First-principles data

1. SnCd4Te5 (R-3m, #166), in the Pb4SnTe5 lattice: BLYP density of states within about 0.2 eV of the Fermi level 0.284 states/eV per atom
2. SnHf2SSe5 (Cm, #8), +1% [010] uniaxial strain: vdW-DF2 (remark: without LO-TO splitting) top optical phonon 286 cm-1
3. ZnCa (Pm-3m, #221): r2SCAN+rVV10 calculated band gap 0.00 eV
4. Rh5Ta3 (Cmmm, #65): DFT-LDA density of states within about 0.4 eV of the Fermi level 0.777 states/eV per atom